PBEsol on rescaled r²SCAN geometries run on tungsten hemicarbide (P3̄1m), Nᵢ defect, minimum-energy position, for NH₃ decomposing to dissolved N and free H₂ (remark: not checked against measurements; the lowest interstitial has a host atom off its site, which may take a high barrier to reach; in the undisturbed crystal it would dissolve less, bind to vacancies more strongly and perhaps move faster) finished: solution energy without ZPE correction = 1.83 eV, solution energy including r2SCAN zero-point energy = 1.42 eV
PBEsol on r²SCAN geometries run on Ta₅N₆ (tantalum nitride) (P6₃/mcm), Fe_{Ta} defect, most stable of the symmetry-inequivalent sites (remark: not checked against measurements) finished: solution energy of Fe relative to bulk Fe and bulk Ta = 1.96 eV
RPBE on r²SCAN geometries run on Sc-Al compound ScAl (Pm3̄m), Mg_{Al} defect, rich limits from the elemental reference phases or the onset of spontaneous vacancy formation, neglecting secondary compound phases (remark: not checked against measurements) finished: Mg impurity formation energy in the Sc-rich limit, referenced to bulk Mg = -0.36 eV, Mg impurity formation energy in the Al-rich limit, referenced to bulk Mg = 0.51 eV
RPBE on r²SCAN geometries run on hafnium(IV) carbide (Fm3̄m), Ru_{Hf} defect (remark: not checked against measurements) finished: solution energy of Ru relative to bulk Ru and bulk Hf = 4.05 eV
optB86b-vdW on r²SCAN geometries run on RuTi (Pm-3m), Ta on Ru's site (remark: not checked against measurements) finished: solution energy of Ta relative to bulk Ta and bulk Ru = 1.70 eV
PBEsol on rescaled r²SCAN geometries run on Ni-Al compound Ni₂Al₃ (P3̄m1), Iᵢ defect, lowest-energy site, I referenced to gas-phase I2 (remark: not checked against measurements; the lowest interstitial has a host atom off its site, which may take a high barrier to reach; in the undisturbed crystal it would dissolve less, bind to vacancies much more strongly and perhaps move faster) finished: solution energy without ZPE correction = 3.73 eV, solution energy including r2SCAN zero-point energy = 3.76 eV
r²SCAN+rVV10 on rescaled r²SCAN geometries run on zirconium(III) nitride (Fm3̄m), one O atom captured by the N monovacancy, O neighboring 6 Zr, incl. N vacancy formation, μ_O from O₂(g), μ_N from pure N (remark: not checked against measurements) finished: solution energy without ZPE correction = -1.39 eV, solution energy including r2SCAN zero-point energy = -1.37 eV
RPBE on r²SCAN geometries run on gold dialuminide (Fm3̄m), Nb_{Au} defect (remark: not checked against measurements) finished: solution energy of Nb relative to bulk Nb and bulk Au = 3.56 eV
PBEsol on r²SCAN geometries run on tungsten mononitride (Pm3̄m), Geᵢ defect (remark: not checked against measurements) finished: solution energy of Ge relative to bulk Ge = 2.43 eV
HSE06 on r²SCAN geometries run on an extra Zr atom in hydrogenated amorphous silicon carbonitride (SiCN:H) with 39% H, charge +1, Fermi level at mid-gap, mean over cells' lowest sites (remark: not checked against measurements; the glass is a bond-switching model) finished: E_sol (ref. free Zr atom) = -4.88 eV
r2SCAN meta-GGA run on tantalum(III) nitride (P6̄2m), Zr_{Ta} defect, most stable of the symmetry-inequivalent sites, chemical-potential limits from the pure elements or the onset of spontaneous vacancies, other compounds neglected (remark: not checked against measurements; may not be converged with the cell's size) finished: Zr impurity formation energy in the Ta-rich limit, referenced to bulk Zr = -1.45 eV, Zr impurity formation energy in the N-rich limit, referenced to bulk Zr = -4.15 eV
RPBE on rescaled r²SCAN geometries run on trinickel silicide (Pm3̄m), Arᵢ defect, lowest-energy site, relative to Ar gas (remark: not checked against measurements; the lowest interstitial has a host atom off its site, which may take a high barrier to reach; in the undisturbed crystal it would dissolve less, bind to vacancies more strongly and perhaps move faster; the small cell strains the interstitial, raising its energy) finished: solution energy without ZPE correction = 11.15 eV, solution energy including r2SCAN zero-point energy = 11.19 eV